- Mg(10-10) grown on TiH2(101): r2SCAN+rVV10 work of separation 1.65 J/m², shortest distance across 1.96 Å, contact potential -0.488 eV
- GaAs1−xSbx (x = 0.5)/AlAs heterojunction, coherently strained to (001)-oriented In0.475Al0.525As: HSE06+SOC electron barrier from the first layer into the second 0.0674 eV, hole barrier from the first layer into the second 0.840 eV, calculated first layer's gap 0.763 eV, calculated second layer's gap 1.67 eV
- Ru2Si on top of GaAs(110): r2SCAN with HSE06 band edges (remark: this method failed a lab check: a barrier's change between two contacts on one III–V crystal; this method failed a lab check: a barrier's change between two nitrides or other such compounds on Si or Ge) electron barrier 0.542 eV, hole barrier 0.683 eV
- Zn0.5Cd0.5Te/Zn0.375Mg0.625Te on Zn0.5Cd0.5Te(001): HSE06+SOC electron barrier from the first layer into the second 0.495 eV, hole barrier from the first layer into the second 0.442 eV, calculated first layer's gap 1.56 eV, calculated second layer's gap 2.49 eV
- GaAs(110)/ScAlO3(100) heterointerface: r2SCAN+rVV10 with HSE06 band edges valence offset (film less substrate) 3.44 eV, conduction offset (film less substrate) -1.79 eV
- V on InGaAs2(110): r2SCAN with HSE06 band edges (remark: this method failed a lab check: a barrier's change between two contacts on one III–V crystal; this method failed a lab check: a barrier's change between two nitrides or other such compounds on Si or Ge) electron barrier 0.00273 eV, hole barrier 0.516 eV
- BaZrO3(100) grown on ZrOS(100), fit 2: r2SCAN+rVV10 work of separation 2.28 J/m², shortest distance across 2.09 Å, interface dipole -0.813 eV
- Sc3AlO2 [P63/mmc]: PBEsol volume 13.8 Å³/atom
- ZrC on top of In2AsP(110): r2SCAN with HSE06 band edges (remark: this method failed a lab check: a barrier's change between two contacts on one III–V crystal; this method failed a lab check: a barrier's change between two nitrides or other such compounds on Si or Ge) electron barrier -0.276 eV, hole barrier 1.03 eV
- trigonal CuBeAlSi2S7 [P31]: r2SCAN bulk modulus 49 GPa
- tetragonal LaReN2 [P4/mmm], partner: MgO(001), face: (0 0 1): a learned potential, on a structure that it relaxed and DFT didn't work of adhesion to MgO(001) by a learned potential, on a structure that it relaxed and DFT didn't 0.42 J/m²
- I4/mcm Mo2B(001) on Fd-3m Si(100): r2SCAN+rVV10 shortest distance across 2.55 Å, interface dipole 0.309 eV
- 2D heterostructure PbFI/SnS2: r2SCAN+rVV10 with HSE06 band edges (remark: this method failed a lab check: barrier for holes) hole barrier from the lower sheet into the upper -0.480 eV
- Fm-3m BaF2(110) on R-3m KLaO2(10-14), fit 3: r2SCAN+rVV10 with HSE06 band edges valence offset (film less substrate) -3.63 eV, conduction offset (film less substrate) 0.0748 eV
- In on top of InP(001): r2SCAN with HSE06 band edges (remark: this method failed a lab check: a barrier's change between two contacts on one III–V crystal; this method failed a lab check: a barrier's change between two nitrides or other such compounds on Si or Ge) electron barrier 0.414 eV, hole barrier 0.922 eV; vs lab value: In on InP: Schottky barrier for electrons = 0.3 eV (n-type, approximate typical value)
- ZrCl2(0001)/InP(110) heterointerface: r2SCAN+rVV10 with HSE06 band edges valence offset (film less substrate) 1.10 eV, conduction offset (film less substrate) 1.08 eV